Simulation summary

[HSE06 hybrid DFT] rhombohedral Al2GeSiTe2 (#160): smallest vertical energy difference, up to 5 eV, between the electron band and the next band near the conduction band edge in HSE06 = 0.23 eV
[HSE06 hybrid DFT] GaAl2As3 (P63mc): smallest vertical energy difference, up to 5 eV, between the electron band and the next band near the conduction band edge in HSE06 = 0.10 eV, HSE06 limited electron DOS mass = 0.13 m₀
[HSE06 hybrid DFT] rhombohedral CaScZnGaAs2O2 (#160), carriers: electrons: smallest vertical energy difference, up to 5 eV, between the electron band and the next band near the conduction band edge in HSE06 = 0.74 eV
[HSE06 hybrid DFT] γ-GeTe, carriers: electrons: smallest vertical energy difference, up to 5 eV, between the electron band and the next band near the conduction band edge in HSE06 = 0.00 eV
[HSE06 hybrid DFT] rock salt PbSe (#225): smallest vertical energy difference, up to 5 eV, between the electron band and the next band near the conduction band edge in HSE06 = 1.57 eV
[HSE06 hybrid DFT] trigonal RbLiNb2Se4 (#164): smallest vertical energy difference, up to 5 eV, between the electron band and the next band near the conduction band edge in HSE06 = 0.03 eV, HSE06 limited electron DOS mass = 3.23 m₀
[HSE06 hybrid DFT] rhombohedral KPt2S3 (#166): smallest vertical energy difference, up to 5 eV, between the electron band and the next band near the conduction band edge in HSE06 = 0.56 eV, HSE06 limited electron DOS mass = 1.14 m₀
[HSE06 hybrid DFT] trigonal SiP (#164): smallest vertical energy difference, up to 5 eV, between the electron band and the next band near the conduction band edge in HSE06 = 0.17 eV, HSE06 limited electron DOS mass = 1.07 m₀
[HSE06 hybrid DFT] TiS3 (P21/m): smallest vertical energy difference, up to 5 eV, between the electron band and the next band near the conduction band edge in HSE06 = 0.43 eV, HSE06 limited electron DOS mass = 0.98 m₀
[HSE06 hybrid DFT] monoclinic Hg3TeI4 (#9): smallest vertical energy difference, up to 5 eV, between the electron band and the next band near the conduction band edge in HSE06 = 0.21 eV, averaged effective mass of the heavier carrier type with the HSE06 hybrid functional = 1.14 m₀
[HSE06 hybrid DFT] cubic PtGeTe (#198), carriers: electrons: smallest vertical energy difference, up to 5 eV, between the electron band and the next band near the conduction band edge in HSE06 = 0.00 eV
[HSE06 hybrid DFT] hexagonal ordered In0.5Ga0.5S (#186): smallest vertical energy difference, up to 5 eV, between the electron band and the next band near the conduction band edge in HSE06 = 0.51 eV, HSE06 limited electron DOS mass = 0.21 m₀
[HSE06 hybrid DFT] hexagonal Zn4In2O7 (#194): smallest vertical energy difference, up to 5 eV, between the electron band and the next band near the conduction band edge in HSE06 = 0.07 eV, HSE06 limited electron DOS mass = 0.27 m₀
[HSE06 hybrid DFT] rhombohedral GaSiTe (#166): smallest vertical energy difference, up to 5 eV, between the electron band and the next band near the conduction band edge in HSE06 = 0.19 eV, HSE06 limited electron DOS mass = 0.88 m₀
[HSE06 hybrid DFT] ZrTeSe2 (P21/c): smallest vertical energy difference, up to 5 eV, between the electron band and the next band near the conduction band edge in HSE06 = 0.00 eV, averaged effective mass of the heavier carrier type with the HSE06 hybrid functional = 0.85 m₀, e–h direction contrast at the HSE06 level = 53.3
[HSE06 hybrid DFT] AlGeSi2Te (R-3m): smallest vertical energy difference, up to 5 eV, between the electron band and the next band near the conduction band edge in HSE06 = 0.02 eV
[HSE06 hybrid DFT] GaAlSi2As2 (Pmn21): smallest vertical energy difference, up to 5 eV, between the electron band and the next band near the conduction band edge in HSE06 = 0.10 eV, HSE06 limited electron DOS mass = 0.45 m₀
[HSE06 hybrid DFT] GaGeSe (R-3m): smallest vertical energy difference, up to 5 eV, between the electron band and the next band near the conduction band edge in HSE06 = 1.02 eV, mean conduction-band effective mass parallel to the layers from HSE06 = 0.13 m₀
[HSE06 hybrid DFT] rhombohedral ScAlCO (#166): smallest vertical energy difference, up to 5 eV, between the electron band and the next band near the conduction band edge in HSE06 = 0.70 eV, HSE06 limited electron DOS mass = 1.53 m₀
[HSE06 hybrid DFT] orthorhombic HgSe (#62), carriers: electrons: smallest vertical energy difference, up to 5 eV, between the electron band and the next band near the conduction band edge in HSE06 = 0.00 eV
[HSE06 hybrid DFT] orthorhombic Cd4OS3 (#31): smallest vertical energy difference, up to 5 eV, between the electron band and the next band near the conduction band edge in HSE06 = 1.66 eV, averaged effective mass of the heavier carrier type with the HSE06 hybrid functional = 1.15 m₀
[HSE06 hybrid DFT] monoclinic ordered Ge0.5Si0.5As (#8): smallest vertical energy difference, up to 5 eV, between the electron band and the next band near the conduction band edge in HSE06 = 0.57 eV
[HSE06 hybrid DFT] monoclinic YIn11N12 (#8), carriers: electrons: smallest vertical energy difference, up to 5 eV, between the electron band and the next band near the conduction band edge in HSE06 = 3.00 eV
[HSE06 hybrid DFT] α-SnSe, carriers: electrons: smallest vertical energy difference, up to 5 eV, between the electron band and the next band near the conduction band edge in HSE06 = 0.00 eV
[HSE06 hybrid DFT] cubic In2O3, carriers: electrons: smallest vertical energy difference, up to 5 eV, between the electron band and the next band near the conduction band edge in HSE06 = 4.25 eV
[HSE06 hybrid DFT] trigonal Li3YP2 (#164): smallest vertical energy difference, up to 5 eV, between the electron band and the next band near the conduction band edge in HSE06 = 2.26 eV, HSE06 limited electron DOS mass = 0.91 m₀
[HSE06 hybrid DFT] MgSe (P63/mmc): smallest vertical energy difference, up to 5 eV, between the electron band and the next band near the conduction band edge in HSE06 = 0.11 eV, HSE06 limited electron DOS mass = 0.99 m₀